Task: estimate the PBEsol ΔSCF on r2SCAN+rVV10 geometries result for a C atom (in a molecule with no bond to the surface; bonded to 3 H and C; one of 3 alike) of intact adsorbed NEt3 on α-cristobalite SiO2(101) with 4.9 single silanols per nm² (coverage 0.61 per nm²) (remark: not checked against measurements).
Answer: core-level C 1s binding-energy shift (relative to C bonded to 3 H and C in gaseous NEt3) -0.03 eV

Q: What does PBEsol ΔSCF on r2SCAN+rVV10 geometries give for a C atom (in C4H10Al; bonded to 2 H, C and Al, and to Mo of the surface) of reacted AlEt3 (split into C4H10Al (on Mo) and C2H5 (on Mo)) on pristine Mo(110) (θ = 0.89 nm⁻²) (remark: not checked against measurements; other products may be lower)?
A: The core-level C 1s binding-energy shift (relative to C bonded to 2 H, C and Al in gaseous AlEt3, after adding the adsorbate-free surface's work function) is -0.99 eV.

Task: estimate the PBEsol ΔSCF on r2SCAN+rVV10 geometries result for a C atom (bonded to 3 H and O; one of 4 alike) of intact adsorbed Hf(OMe)4 on Ru(0001)-p(2×2)-O (θ = 1/4, hcp sites) (θ = 0.99 nm⁻²) (remark: not checked against measurements).
Answer: core-level C 1s binding-energy shift (relative to C bonded to 3 H and O in gaseous Hf(OMe)4, after adding the adsorbate-free surface's work function) -0.89 eV

Task: estimate the HSE06 ΔSCF on r2SCAN geometries result for a C–C defect pair (C_O–C_O) in monoclinic HfO2 (P21/c) (charge -2, on the O site with 4 Hf at 2.14 to 2.25 Å and the O site with 3 Hf at 2.04 to 2.14 Å, atom: C with 1 C at 1.55 Å and 4 Hf at 2.10 to 2.72 Å, part of the defect) (remark: such values missed their lab check).
Answer: C 1s core-level binding energy shift relative to interstitial C in charge state +4 -10.92 eV

Q: What does PBEsol ΔSCF on r2SCAN+rVV10 geometries give for a C atom (in a molecule with no bond to the surface; bonded to 3 H and C; one of 2 alike) of intact adsorbed acetylacetone (enol) on hydroxyl-terminated α-Al2O3(0001) at a bridging OH coverage of 15.3 nm⁻² (θ = 0.73 nm⁻²) (remark: not checked against measurements)?
A: The C 1s chemical shift ΔEb against C with 3 H and one C as neighbours (the heavy one at 1.50 Å) in acetylacetone vapour is -1.13 eV.

Task: estimate the PBEsol ΔSCF on r2SCAN+rVV10 geometries result for a C atom (bonded to 3 H and S) of intact adsorbed MeSH on pristine Ir(111) (θ = 0.98 nm⁻²) (remark: not checked against measurements).
Answer: core-level C 1s binding-energy shift (relative to C bonded to 3 H and S in gaseous MeSH, after adding the adsorbate-free surface's work function) -1.22 eV